DFT results

B3-type Al$_{0.75}$Sc$_{0.25}$N with B at 4.17% cation-site occupancy, zero pressure, one Al$_{34}$Sc$_{12}$B$_{2}$N$_{48}$ SQS
functional: r2SCAN+rVV10
mean atomic charge of Al from Bader analysis: 2.48 e
mean atomic charge of Sc from Bader analysis: 1.86 e
mean atomic charge of B from Bader analysis: 2.15 e
mean atomic charge of N from Bader analysis: -2.31 e

Ti2N (P42/mnm), Si on Ti's site
functional: RPBE on r2SCAN geometries
remark: not checked against measurements
dissolution energy of Si with elemental bulk Si and Ti as reference states: 3.05 eV